crystal, system, theory, remark, decadic logarithm of the uptake rate ratio r(Ru(0001))/r(SiOCH) at 250 °C, decadic logarithm of the uptake rate ratio r(Ru(0001))/r(SiOCH) at 350 °C
"bare Ru(0001) versus methylated amorphous SiO2 (a model of SiOCH), with 2.8 Si-CH3 and 1.4 OH per nm²", "initial uptake of (2,4-dimethylpentadienyl)(ethylcyclopentadienyl)ruthenium after the inhibitor acetylacetone (enol) (100 Pa; a layer with a one-molecule gap in each cell wherever it stays), precursor at 10 Pa", transition-state theory on rev-vdW-DF2//r²SCAN+rVV10 (no better than guessing on published processes), "this method missed its lab check on sticking probabilities; first steps on ideal surfaces, not a film's selectivity; one patch of a glass that a learned potential made; the slab may have a lower form; this approach missed its lab check on selectivity; uptake on Ru(0001) may be too high; uptake on SiOCH may be too low", 9.2, 7.6